## gaseous WI2, name: tungsten diiodide
G0W0@ωB97X-D3(BJ)//ωB97X-D3(BJ) results
remark: not checked against measurements
binding energy of occupied level 7 (counted from the highest, with levels of like energy grouped): 10.7 eV
binding energy of occupied level 8 (counted from the highest, with levels of like energy grouped): 10.8 eV
binding energy of occupied level 9 (counted from the highest, with levels of like energy grouped): 11.1 eV
binding energy of occupied level 10 (counted from the highest, with levels of like energy grouped): 11.1 eV
binding energy of occupied level 11 (counted from the highest, with levels of like energy grouped): 12.0 eV
binding energy of occupied level 12 (counted from the highest, with levels of like energy grouped): 12.4 eV

## the reaction SiH2Br2* → SiHBr2* + H* on Si-terminated HfSi(210) (axes b < c < a)
optB88-vdW//rev-vdW-DF2 results
remark: not checked against measurements
reaction energy (each species adsorbed separately): -0.17 eV

## gaseous TaCl4(OMe), name: tetrachloro(methoxo)tantalum
G0W0@ωB97X-D3(BJ)//ωB97X-D3(BJ) results
remark: not checked against measurements
binding energy of occupied level 7 (counted from the highest, with levels of like energy grouped): 13.6 eV
binding energy of occupied level 8 (counted from the highest, with levels of like energy grouped): 13.8 eV
binding energy of occupied level 9 (counted from the highest, with levels of like energy grouped): 14.4 eV
binding energy of occupied level 10 (counted from the highest, with levels of like energy grouped): 16.6 eV
binding energy of occupied level 11 (counted from the highest, with levels of like energy grouped): 17.2 eV
binding energy of occupied level 12 (counted from the highest, with levels of like energy grouped): 23.1 eV

## rhodium silicide (RhSi) (Pnma), rearranged defect that started as C on the Rh site
RPBE + defect scattering theory results
remark: not checked against measurements; only the initial slope, as a whole at.% may add far less; a host atom left its site as it relaxed
residual resistivity in the dilute limit (averaged over directions): 293 μΩ cm per at.%

## adsorbed RuHCl(CO)<sub>3</sub> on Al/Ru-terminated RuAl(110)
rev-vdW-DF2 results
longest Ru-C bond length within the adsorbate: 2.49 Å
longest C-O bond length within the adsorbate: 1.24 Å
Ru-O bond length within the adsorbate: 2.26 Å
Ru-Cl bond length within the adsorbate: 2.57 Å
Ru-H bond length within the adsorbate: 1.61 Å

## an extra Ta atom in hydrogenated amorphous silicon nitride (SiN:H) with 20% H, charge +3, Fermi level at mid-gap, mean over cells' lowest sites
r2SCAN+rVV10 on r2SCAN geometries results
remark: not checked against measurements; the glass is a bond-switching model; the glass settled further in some cells
solution energy (against bulk Ta): 4.75 eV
solution energy (against a free Ta atom): -3.55 eV

## hexagonal lanthana (P-3m1), complex of Zr at the La position and a native O interstitial (Zr<sub>La</sub>–O<sub>i</sub>), +2 charge state, S = 1/2, symmetry close to C1
DD-PBE0 on HSE06 geometries results
net spin on all the La atoms: -0.01 electrons
net spin on all the O atoms: 1.02 electrons
net spin on all the Zr atoms: -0.01 electrons

## alpha-quartz silicon dioxide (P3<sub>2</sub>21), complex of Mg at the Si position and S at the O position (Mg<sub>Si</sub>–S<sub>O</sub>), -1 charge state, S = 1/2, symmetry close to C1
PBEsol on HSE06 geometries results
net spin on all the Mg atoms: 0.00 electrons
net spin on all the O atoms: 0.29 electrons
net spin on all the S atoms: 0.69 electrons
net spin on all the Si atoms: 0.03 electrons